Compound  Method  Remark  log10 of the high-pressure-limit rate constant in s⁻¹ at 200 °C  log10 of the high-pressure-limit rate constant in s⁻¹ at 300 °C  log10 of the high-pressure-limit rate constant in s⁻¹ at 400 °C
gas-phase reaction SnH3(NCO) → SnH2 + HNCO  transition-state theory on ωB97M(2)//PBE0-D3(BJ)  not checked against measurements  -11.6  -7.2  -4.1
the gas-phase reaction AlMe2(OiPr) → AlHMe2 + Me2CO  transition-state theory on r²SCAN-D4//PBE0-D3(BJ)  not checked against measurements; the saddle lies below the separated products  -2.0  1.6  3.5
gas-phase reaction Si(OiPr)4 → SiH(OiPr)3 + Me2CO  transition-state theory on CCSD(T)//PBE0-D3(BJ)  not checked against measurements  -20.6  -14.6  -10.4
gas-phase reaction BCl2(OtBu) → BCl2(OH) + Me2C=CH2  transition-state theory on CCSD(T)//PBE0-D3(BJ)  not checked against measurements  -8.4  -4.4  -1.6
gas-phase reaction Pb(NEt2)2 → PbH(NEt2) + EtN=CHMe  transition-state theory on PBE0-D3(BJ)  not checked against measurements  0.9  3.1  4.7
gas-phase reaction Hf(NMe2)3(NEtMe) → Hf(NHMe)(NMe2)3 + C2H4  transition-state theory on PBE0-D3(BJ)  not checked against measurements  -16.9  -11.7  -7.9
gas-phase reaction AlMe2(OiPr) → AlMe2(OH) + propene  transition-state theory on ωB97M(2)//PBE0-D3(BJ)  not checked against measurements  -15.9  -10.7  -7.0
gas-phase reaction Mo(NMe2)6 → MoH(NMe2)5 + MeN=CH2  transition-state theory on ωB97M(2)//ωB97M-V  not checked against measurements  -14.7  -9.8  -6.3
gas-phase reaction As(NHtBu)3 → As(NH2)(NHtBu)2 + Me2C=CH2  transition-state theory on PBE0-D3(BJ)  not checked against measurements  -16.6  -11.3  -7.6
gas-phase reaction WHF3 → WF2 + HF  transition-state theory on CCSD(T)//PBE0-D3(BJ)  not checked against measurements  -17.2  -11.9  -8.1
gas-phase reaction Ti(NEtMe)4 → Ti(NHMe)(NEtMe)3 + C2H4  transition-state theory on ωB97M-V//PBE0-D3(BJ)  not checked against measurements  -17.4  -12.1  -8.3
gas-phase reaction SnCl3(NHEt) → SnHCl3 + HN=CHMe  transition-state theory on ωB97M-V//PBE0-D3(BJ)  not checked against measurements  -12.1  -7.7  -4.5
gas-phase reaction Cu(NEt2) → Cu(NHEt) + C2H4  transition-state theory on r²SCAN-D4//PBE0-D3(BJ)  not checked against measurements; the program warned about an electronic state  -9.1  -5.1  -2.3
the gas-phase reaction MoO(OiPr)4 → Mo(O)H(OiPr)3 + Me2CO  transition-state theory on ωB97M-V  not checked against measurements  -4.8  -1.6  0.7
gas-phase reaction SnMe3(nPr) → SnHMe3 + propene  transition-state theory on ωB97M(2)//PBE0-D3(BJ)  not checked against measurements  -22.2  -16.0  -11.6
the gas-phase reaction GeMe3(tBu) → GeHMe3 + Me2C=CH2  transition-state theory on PBE0-D3(BJ)  not checked against measurements  -28.9  -21.4  -16.2